Compound  Space group  System  Functional  Remark  Result
orthorhombic Cu₂CdGeS₄  -  Ge-site Bi, 1 of 4 replaced  HSE  doubtful: it includes the strain energy of another functional's geometry  substitution energy 2.0 eV
sphalerite ZnTe  -  Zn-site W, 1 of 16 replaced  HSE  -  lattice constant a 6.150 Å; mean distance from the doped site to its 4 nearest neighbours 2.646 Å; change in volume per atom 0.220 %
(100)-oriented La₂Pd₂Sn surface  No. 127  film 11.7 angstroms in thickness  r²SCAN  -  mean distance to the nearest neighbour 2.918 Å; distance between the film's outermost nuclei 10.32 Å; shortest distance between two atoms 2.779 Å
PtGaAl4  I41/amd  (110) surface, 8.4 Å film  r²SCAN  -  work function 4.6 eV
MgLaAgSi₂  No. 119  -  GGA-PBEsol  without LO-TO splitting  top optical phonon 425 cm-1
(11-20)-oriented K₃Cl₂I surface  No. 164  film 11.4 angstroms in thickness  N12-SX  -  electron affinity 1.3 eV
WMo2CrC4  Pmm2  -  GGA-PBEsol  -  lattice constant a 2.858 Å; lattice constant b 5.530 Å; lattice constant c 4.930 Å; density 10.14 g/cm³; mean distance to the nearest neighbour 2.124 Å; mean distance from W to its 6 nearest neighbours 2.189 Å
Cr5B2Ge  I4/mcm  neutral B vacancy, 32-atom cell, from the pure elements  SCAN  doubtful: it includes the strain energy of another functional's geometry  defect formation energy 2.2 eV
Pt8Ag  I4/mmm  -  r²SCAN  -  density of states within about 0.2 eV of the Fermi level 1.127 states/eV per atom
(11-20)-oriented ZrNbCGe surface  No. 164  film 4.9 angstroms in thickness  HSE  -  theoretical band gap 0.0 eV
SrMgRh2Ge2  P4mm  neutral Rh vacancy, 24-atom cell, from the pure elements  SevenNet-0 (machine-learned potential)  -  defect formation energy 1.8 eV
CsCaN₃O₆  No. 146  neutral Xe interstitial defect, 44-atom cell, chemical potentials of the pure elements  r²SCAN  -  defect formation energy 2.7 eV
Ta₃Mo₃C₅N  No. 3  -  HSE  -  volume 11 Å³/atom
(110)-oriented BeCdO₂ surface  No. 122  film 4.9 angstroms in thickness  HSE  -  theoretical smallest direct gap 3.395 eV
eta-AuSn4  Ccce  (001) surface, 13.0 Å film  r²SCAN  doubtful  density of states within about 0.2 eV of the Fermi level 0.407 states/eV per atom
In2Te5  C2/m  sheet, 4 layers  r2SCAN+D3(BJ)  -  theoretical band gap 1.0 eV